First-principles data

## ZrN (No. 225), phosphorus trapped by the nitrogen vacancy, relative to the defect-free crystal, P adjacent to 6 Zr, PH₃ as P source and H₂ as by-product, pure N as reservoir for the removed N
r2SCAN results
remark: not checked against measurements
solution energy without ZPE correction: 3.35 eV
dissolution energy including zero-point vibrational energy: 3.19 eV

## IrSi (No. 62), Y dopant on an Ir site
RPBE on r2SCAN geometries results
remark: not checked against measurements
defect formation energy of dissolved Y, chemical potentials fixed by bulk Y and bulk Ir: 0.99 eV

## the reaction NiCp(NO)* → Ni(cyclo[CCHCHCHCH])(NO)* + H* on Al/Ni-terminated NiAl(110) precovered with 6.4 CH3 per nm², 0.94 nm² cell
optB88-vdW//rev-vdW-DF2 results
remark: the same calculation in rev-vdW-DF2 missed its lab check on clean surfaces' barriers; the layer rearranges into a higher form than its reference, and a lower one may exist
forward activation barrier from the adsorbed reactant: 2.47 eV
TS energy vs. gas-phase reactant: 0.57 eV
ΔΔE_TS (covered − clean, each vs. gas phase): 1.14 eV

## β-Si₃N₄(0001) with respective NH₂ and NH surface densities of 6.0 and 6.0 nm⁻², reaction N-SiH2(NHtBu)* + N → N-SiH(NHtBu)* + NH (hydrogen abstraction by a radical; following N-H* + SiH2(NHtBu)2 → N-SiH2(NHtBu)* + tBuNH2; the grafted Si is bonded to one NH of the surface), 1.50 nm² surface cell
rev-vdW-DF2//r2SCAN+rVV10 results
remark: not checked against measurements
forward barrier from the adsorbed state: 0.34 eV
barrier height measured from the separated reactants: 0.13 eV
ΔE‡_rev (adsorbed products → TS): 0.17 eV
effective barrier with desorption included (largest climb from any state to a later one along the reaction path): 0.44 eV